MoW2Pt12 (I4/m, no. 87)
functional: r²SCAN
mean atomic volume: 15.3 A^3/atom

ZrTiGe (I4/mmm, no. 139)
functional: HSE06
theoretical VBM–CBM gap: 0.00 eV

ZrTa8Nb2, (001) slab, film thickness ~7 Å, plane indexed on the ordered lattice
functional: r²SCAN
work function: 3.87 eV

Ag3Cu (P-6m2, no. 187), Ni incorporated on the Cu sublattice (Ni_Cu), substitution level 1/9
functional: PET-OMat-S (machine-learned potential)
substitutional energy: 0.28 eV

HfTi2Ga2(100) surface (P4/mbm, no. 127), 10.8 Å thick layer
functional: WC
remark: doubtful: it includes the strain energy of another functional's geometry
surface formation energy: 2.22 J/m2

monoclinic Cu2SiS3 (Cc), (010) surface, 5.5 Å film
functional: PBEsol
surface formation energy: 0.44 J/m2

BSe (Fmm2)
functional: LDA
remark: doubtful
effective mass of electrons: 0.37 m₀

Ca3Cu4Ga4 (I-43m, no. 217), Zn incorporated on the Cu sublattice (Zn_Cu), substitution level 1/16
functional: r²SCAN+SOC
remark: doubtful: it includes the strain energy of another functional's geometry
substitutional energy: 0.01 eV

Au2CuSn4 (C2/m), (001) surface, 11.7 Å film
functional: HSE12
theoretical VBM–CBM gap: 0.00 eV

Ge7C (Imm2, no. 44), neutral Ge-site vacancy (V_Ge) (site 7 of 7), in the germanium-rich limit, using a cell of 32 atoms
functional: LDA
remark: doubtful: it includes the strain energy of another functional's geometry
E_f: 1.68 eV

TiTa2C2 (C2/c, no. 15), O incorporated on the C sublattice (O_C), substitution level 1/12
functional: r²SCAN+D3(BJ)-ATM
near-Fermi-level density of states (DOS, window half-width ≈ 0.4 eV): 0.464 states/eV per atom

SnGe5Si2 (I-4, no. 82)
functional: HSE06
remark: doubtful: differences from other cells or methods may come from unequal k-meshes, smearings or other settings
theoretical largest spacing between adjacent energy levels near the Fermi level: 0.829 eV

MgPb3S4 (C2/m, no. 12)
functional: PBEsol
mean atomic volume: 23.7 A^3/atom

Zn2SSe (Cm, no. 8), neutral antisite Se on the S sublattice (Se_S) (site 2 of 4), 32-atom simulation cell, with respect to the elemental phases
functional: r²SCAN
E_f: 0.28 eV

Ba2As (Fm-3m, no. 225), neutral Ba-site vacancy (V_Ba), in the arsenic-rich limit, using a cell of 24 atoms
functional: r²SCAN+SOC
remark: doubtful: it includes the strain energy of another functional's geometry
E_f: -0.88 eV

Ta2NbRu (Fm-3m, no. 225), neutral Nb-site vacancy (V_Nb), 32-atom simulation cell, with respect to the elemental phases
functional: r²SCAN
E_f: 1.78 eV